{"compound": "ordered In0.5Ga1.5O3", "space_group": "R3", "system": "uniaxial strain ε = +1.5% along [0001]", "method": "PET-OMAD-S (machine-learned potential)", "volume [Å³ per atom]": 11}
{"compound": "tetragonal perovskite BTO", "system": "ε_biax = -1% in the (100) plane", "observed": "unstrained BaTiO3 (P4mm): smallest direct gap = 3.05 eV (298 K, optical absorption)", "method": "WC", "calculated smallest direct gap [eV]": 2.075}
{"compound": "Ag3Au3Sn2", "space_group": "P-6m2", "method": "PBEsol", "volume [Å³ per atom]": 18}
{"compound": "MoSSe", "system": "sheet, uniaxial strain of +2.4% parallel to the shortest primitive vector", "method": "PET-OMAD-S (machine-learned potential)", "lowest optical phonon at the zone centre (negative if imaginary) [cm⁻¹]": 200.4}